Simulation summary

ZrTiSe$_2$Te$_2$ (P3m1, No. 156) / r²SCAN+D3(BJ) / lattice constant a: 3.774 Å / lattice constant c: 12.89 Å / density: 5.770 g/cm³ / mean distance to the nearest neighbour: 2.688 Å / shortest distance from Te to its first shell of neighbours: 2.807 Å / longest distance from Te to its first shell of neighbours: 2.892 Å
MgZn$_2$O$_3$ (P$\bar{3}$m1, No. 164) / DFT (r2SCAN) / lattice constant a: 3.008 Å / lattice constant c: 7.350 Å / density: 5.853 g/cm³ / mean distance to the nearest neighbour: 2.117 Å
ZnCdSn$_3$O$_8$ (Cm, No. 8), +1% uniaxial strain parallel to [010] / DFT (r2SCAN) / lattice constant a: 10.24 Å / lattice constant b: 6.296 Å / lattice constant c: 5.394 Å / density: 6.462 g/cm³ / mean distance to the nearest neighbour: 2.050 Å / shortest distance from Sn to its first shell of neighbours: 2.018 Å
TaNbMo$_2$P$_4$ (Amm2, No. 38) / DFT (r2SCAN) / lattice constant a: 3.276 Å / lattice constant b: 6.490 Å / lattice constant c: 11.39 Å / density: 8.084 g/cm³ / mean distance to the nearest neighbour: 2.475 Å
VPd$_2$Zn (Fmmm, No. 69) / DFT (PBEsol) / lattice constant a: 5.486 Å / lattice constant b: 5.492 Å / lattice constant c: 7.371 Å / density: 9.846 g/cm³ / mean distance to the nearest neighbour: 2.676 Å
zircon-type GdAsO$_4$ / DFT (PBEsol) / lattice constant a: 7.137 Å / lattice constant c: 6.338 Å / density: 6.092 g/cm³ / mean distance to the nearest neighbour: 1.803 Å / shortest distance from Gd to its first shell of neighbours: 2.327 Å / longest distance from Gd to its first shell of neighbours: 2.437 Å [measured: a = 7.133, c = 6.358 Å (zircon)]
LuScAu$_2$O$_6$ (P2/m, No. 10), (100) plane strained biaxially by +3% / DFT (r2SCAN) / lattice constant a: 6.363 Å / lattice constant b: 3.325 Å / lattice constant c: 6.800 Å / density: 8.401 g/cm³ / mean distance to the nearest neighbour: 2.048 Å / shortest distance from O to its first shell of neighbours: 1.968 Å
TaAs$_2$ (P6$_4$22, No. 181) / DFT (PBEsol) / lattice constant a: 4.832 Å / lattice constant c: 7.292 Å / density: 11.18 g/cm³ / mean distance to the nearest neighbour: 2.770 Å [measured: TaAs2 (NbAs2 type, C2/m): density = 10.34 g/cm³ (X-ray density, X-ray diffraction)]
CsK$_2$RbAu$_2$P$_2$ (Pm, No. 6), (001) plane strained biaxially by -1% / hybrid DFT (HSE06) / lattice constant a: 6.263 Å / lattice constant b: 6.429 Å / lattice constant c: 6.490 Å / density: 5.003 g/cm³ / mean distance to the nearest neighbour: 2.914 Å / shortest distance from Rb to its first shell of neighbours: 3.453 Å
Ge$_4$S$_2$SeTe (Cm, No. 8) / DFT (PBEsol) / lattice constant a: 7.015 Å / lattice constant b: 3.915 Å / lattice constant c: 12.94 Å / density: 5.352 g/cm³ / mean distance to the nearest neighbour: 2.581 Å / β of the conventional cell: 101.5 °
Sr$_4$Sb$_2$O (I4mm, No. 107), -2% uniaxial strain parallel to [001] / DFT (PBEsol) / lattice constant a: 4.942 Å / lattice constant c: 16.85 Å / density: 4.923 g/cm³ / mean distance to the nearest neighbour: 2.802 Å / shortest distance from O to its first shell of neighbours: 2.471 Å / longest distance from O to its first shell of neighbours: 2.820 Å
SiP (P$\bar{3}$m1, No. 164) / r²SCAN+rVV10 / lattice constant a: 3.530 Å / lattice constant c: 7.685 Å / density: 2.365 g/cm³ / mean distance to the nearest neighbour: 2.264 Å [measured: SiP (Cmc21): density = 2.4 g/cm³ (powder)]
K$_2$HfF$_4$BrCl (Cm, No. 8) / DFT (r2SCAN) (remark: doubtful: two programs disagree under PBEsol) / lattice constant a: 12.52 Å
ZrPtSSe3 (P3m1), +2.25% biaxial strain in the (0001) plane / r²SCAN+D3(BJ) / lattice constant a: 3.796 Å / lattice constant c: 11.28 Å / density: 6.550 g/cm³ / mean distance to the nearest neighbour: 2.574 Å / shortest distance from Zr to its first shell of neighbours: 2.577 Å / longest distance from Zr to its first shell of neighbours: 2.708 Å
AgIn$_3$As$_2$Se$_2$ (P$\bar{4}$m2, No. 115) / DFT (r2SCAN) / lattice constant a: 4.289 Å / lattice constant c: 12.31 Å / density: 5.572 g/cm³ / mean distance to the nearest neighbour: 2.636 Å
ZrNbGe$_2$Sb$_2$ (P4mm, No. 99), (001) plane strained biaxially by -2% / DFT (r2SCAN) / lattice constant a: 3.698 Å / lattice constant c: 8.579 Å / density: 8.110 g/cm³ / mean distance to the nearest neighbour: 2.772 Å / shortest distance from Ge to its first shell of neighbours: 2.615 Å / longest distance from Ge to its first shell of neighbours: 2.856 Å
Ga2Al3O8 (C2/m), +2% biaxial strain in the (010) plane / DFT (r2SCAN) / lattice constant a: 9.923 Å / lattice constant b: 5.644 Å / lattice constant c: 4.994 Å / density: 4.454 g/cm³ / mean distance to the nearest neighbour: 1.866 Å / shortest distance from Al to its first shell of neighbours: 1.873 Å
YSc$_2$AlN$_4$ (Pmmm, No. 47) / DFT (r2SCAN) / lattice constant a: 3.146 Å / lattice constant b: 4.621 Å / lattice constant c: 6.328 Å / density: 4.726 g/cm³ / mean distance to the nearest neighbour: 2.180 Å
HfMoS$_3$Te (P3m1, No. 156), under 4 GPa / r²SCAN+D3(BJ) / lattice constant a: 3.312 Å / lattice constant c: 12.46 Å / density: 6.990 g/cm³ / mean distance to the nearest neighbour: 2.515 Å
ordered BaSn$_{0.5}$Ge$_{0.5}$ (Amm2, No. 38) / DFT (r2SCAN) / lattice constant a: 4.514 Å / lattice constant b: 5.254 Å / lattice constant c: 12.34 Å / density: 5.287 g/cm³ / mean distance to the nearest neighbour: 3.193 Å
zinc-blende BeS, (111) plane strained biaxially by -1% / DFT (r2SCAN) / lattice constant a: 4.846 Å / density: 2.397 g/cm³ / mean distance to the nearest neighbour: 2.095 Å / shortest distance from S to its first shell of neighbours: 2.095 Å / longest distance from S to its first shell of neighbours: 2.110 Å / strain normal to the (111) plane: 0.372 % [measured: unstrained BeS (cubic, F-43m): density = 2.36 g/cm³ (298 K); unstrained BeS (sphalerite, F-43m): a = 4.865 Å (298 K)]
ordered GaAs$_{0.5}$Sb$_{0.5}$ (Cm, No. 8), -1.5% uniaxial strain parallel to [100] / DFT (r2SCAN) / lattice constant a: 13.61 Å / lattice constant b: 4.183 Å / lattice constant c: 7.255 Å / density: 5.487 g/cm³ / mean distance to the nearest neighbour: 2.497 Å / shortest distance from Sb to its first shell of neighbours: 2.615 Å
InGa$_5$BAs$_7$ (R3m, No. 160) / DFT (r2SCAN) / lattice constant a: 3.971 Å / lattice constant c: 68.51 Å / density: 5.319 g/cm³ / mean distance to the nearest neighbour: 2.389 Å
TaNbSi (Fmmm, No. 69) / DFT (r2SCAN) / lattice constant a: 5.072 Å / lattice constant b: 8.738 Å / lattice constant c: 8.748 Å / density: 10.35 g/cm³ / mean distance to the nearest neighbour: 2.604 Å